When WC-type VN(11-20) surface (5.5 Å thick film) is calculated with PET-OMAD-S (machine-learned potential), the γ_surf is 3.4 J/m².